With r2SCAN molecular dynamics, we obtain for the recoil ejection of H from the surface of initially bare Mo(110), then modified (added H: 28.6 per nm²) (kick along the outward normal to the H atom, which has 1 H-Mo bond to the surface and is outermost, 0.84 nm² cell at 0 K, one trajectory after a recoil of 2.838 eV) an outward normal displacement of H at t = 2.45 fs of 0.53 Å, an outward normal displacement of H at t = 5.79 fs of 1.05 Å, an outward normal displacement of H at t = 10.91 fs of 1.55 Å, an outward normal displacement of H at t = 18.14 fs of 2.02 Å, an outward normal displacement of H at t = 28.68 fs of 2.54 Å and an outward normal displacement of H at t = 40.38 fs of 3.05 Å.